Task: estimate the r²SCAN+rVV10 result for a gain peak (mostly the bend of OH bonded to Hf and Si) in the infrared difference spectrum (after less before, reacting groups only, field normal to the surface, 20 cm-1 line width) of the step O-HfCl3* + iPrOH → O-HfCl2(OiPr)* + HCl (earlier: HfCl4 binds at O-H and loses Cl as HCl) on low-cristobalite SiO2(101) (single-silanol coverage: 4.9 nm⁻²) (lateral cell size 1.6 nm²) (remark: such values missed their lab check in r2SCAN+rVV10; the product may have lower forms).
Answer: ω_harm 1101 cm-1

Q: What does r²SCAN+rVV10 give for a gain peak (mostly the O-H stretch of weakly hydrogen-bonded OH bonded to two Al) in the infrared difference spectrum (after less before, reacting groups only, field normal to the surface, 20 cm-1 line width) of the step O-H* + Hf(MeCp)2Me(OMe) → O-Hf(MeCp)2(OMe)* + CH4 on surface-hydroxylated α-Al2O3(0001) with bridge-bonded OH at an areal density of 15.3 nm⁻² (lateral cell size 1.4 nm²) (remark: such values missed their lab check in r2SCAN+rVV10; the product may have lower forms)?
A: The ω_harm is 3795 cm-1.

Task: estimate the rev-vdW-DF2 result for the band of the antisymmetric La-O stretch of O bonded to Hf and three La (mixed with the Hf-O stretch of OH bonded to Hf and two La; skeletal bend at La bonded to eight O; one mode per cell) at the reacting site before the step O-HfCl3* + H2O → O-HfCl2(OH)* + HCl (earlier: HfCl4 binds at O-H and loses Cl as HCl) on hydroxylated hexagonal La2O3(0001) with 10.0 × 10¹⁴ OH per cm² (lateral cell size 1.2 nm²) (remark: such values missed their lab check in r2SCAN+rVV10; one of several forms of this termination).
Answer: ω_harm 412 cm-1

Task: estimate the r2SCAN result for B on Ga's site next to B on Ga's site in wurtzite GaN (P63mc) (charge +1, C1 symmetry, local vibrational mode: the 3rd highest of 13 found about its light atoms, mostly of atoms other than the defect's B and B) (remark: further local modes may be missing).
Answer: harmonic vibrational wavenumber 811 cm-1

Q: What does r²SCAN+rVV10 give for the band of the antisymmetric C-H stretch of CH3 bonded to Si (6 modes per cell) at the reacting site after the step SiMe3(NMe2) → SiMe3* + NMe2* on bare monoclinic ZrO2(-111) (1.3 nm² cell) (remark: such values missed their lab check in r2SCAN+rVV10; the product may have lower forms)?
A: The intensity-weighted harmonic frequency ΣI_iω_i/ΣI_i is 3087 cm-1, the Morse-estimated fundamental ν01 is 2958 cm-1 and the ω_harm (D in place of H) is 2282 cm-1.

Q: What does PBEsol give for the band of the antisymmetric Si-H stretch of SiH3 bonded to Si (one mode per cell) at the reacting site after the step Si2H6(g) → Si2H5* + H* (at two bonded surface atoms (bare Si and bare Ge)) on otherwise H-passivated (110) surface of Si (lateral cell size 1.3 nm²) (remark: the product may have lower forms)?
A: The ω_harm is 2157 cm-1.

Q: What does r²SCAN+rVV10 give for the band of the bend of OH bonded to In and Zr (the higher in wavenumber of 2 such; one mode per cell) at the reacting site before the step O-ZrCl3* + H2O → O-ZrCl2(OH)* + HCl (earlier: ZrCl4 binds at O-H and loses Cl as HCl) on amorphous InGaZnO4 with 6.9 OH/nm² (lateral cell size 1.2 nm²) (remark: such values missed their lab check in r2SCAN+rVV10; one small patch, and a learned potential made the glass; other bonds also changed, which the equation doesn't show)?
A: The ω_harm is 1219 cm-1 and the ω_harm (D in place of H) is 876 cm-1.

Task: estimate the PBEsol result for the band of the scissor of NH2 bonded to Hf and Si (mixed with the scissor of NH2 bonded to Hf; 4 modes per cell) at the reacting site before the step N-HfCl2(NH2)* + NH3 → N-HfCl(NH2)2* + HCl (earlier: HfCl4 binds at N-H and loses Cl as HCl, then NH3 replaces the grafted group's Cl with NH2, releasing HCl) on β-Si3N4(0001) covered with NH2 (6.0 nm⁻²) and NH (6.0 nm⁻²) (lateral cell size 1.5 nm²) (remark: such values missed their lab check in r2SCAN+rVV10).
Answer: intensity-weighted harmonic frequency ΣI_iω_i/ΣI_i 1482 cm-1